Simulation summary

glassy TiSi, spin-restricted, neighbours counted up to 0.45 Å beyond the summed covalent radii by DFT-r2SCAN (remark: a learned potential made the glass) => average first-shell Si-Si distance 2.48 Å, mean Si–Ti bond distance 2.68 Å, average first-shell Ti-Ti distance 3.17 Å